Computed values

Formula	Space group	System	Theory	Remark	Result
Al2NP	P3m1	(11-20) surface, 7.0 Å film	PBE+D3(BJ)	doubtful: it includes the strain energy of another functional's geometry	surface energy 0.68 J/m²
Be₂CaGe₂	No. 129	-	rSCAN	-	density of states within about 0.2 eV of the Fermi level 0.150 states/eV per atom
ordered Hf₀.₅Zr₀.₅O₂	No. 11	(010) facet, d_slab = 5.4 Å	PBEsol	-	mean distance to the nearest neighbour 2.066 Å; distance between the film's outermost nuclei 4.614 Å; shortest distance between two atoms 2.013 Å
O₃TlV	No. 57	(010) facet, d_slab = 5.5 Å	r2SCANh	-	theoretical smallest direct gap 4.257 eV
Hf2TaNbN4	P3m1	Zr substituting for Ta, 1 in 4	PBE	-	lattice constant a 3.074 Å; lattice constant c 11.02 Å; mean distance from the doped site to its 6 nearest neighbours 2.283 Å; change in volume per atom 0.752 %
ordered Zr₀.₅Ti₀.₅Si	No. 31	(100) facet, d_slab = 7.5 Å	LDA	-	work function 3.98 eV
AgLiS	No. 216	-	PBE	-	lattice constant a 6.016 Å; density 4.480 g/cm³; mean distance to the nearest neighbour 2.605 Å; mean distance from Ag to its 4 nearest neighbours 2.605 Å
AlAs₃Ga₅N₃	No. 6	-	SCAN	doubtful: it includes the strain energy of another functional's geometry	formation energy -0.25 eV per atom
AgNO2	Imm2	sheet, 2 layers	optB88-vdW	-	theoretical smallest direct gap 1.665 eV
SnZnSe2	R3m	sheet, 2 layers	r2SCAN+D3(BJ)	-	theoretical band gap 0.54 eV
ordered Al₀.₅Ga₀.₅P	No. 156	neutral P monovacancy (V_P) (next to 1 Al and 3 Ga), 32-atom supercell, elemental reference states	PBE	doubtful	formation energy 3.26 eV
ZrTi2C	P63/mmc	-	PET-OMAD-S (machine-learned potential)	-	bulk modulus 115 GPa
wurtzite AlN	No. 186	(10-10) facet, d_slab = 10.8 Å	r2SCAN	-	surface energy 2.41 J/m²
ZrTiH2	Pmmm	neutral Ti vacancy, 32-atom cell, from the pure elements	PBE	doubtful: it includes the strain energy of another functional's geometry	formation energy 2.43 eV
1T-Se₂Sn	No. 164	two-dimensional (2D) nanosheet, layer count 2	HSEsol	-	ionization potential 6.51 eV
IMgPZn	No. 156	-	PBEsol	-	theoretical band gap 0.77 eV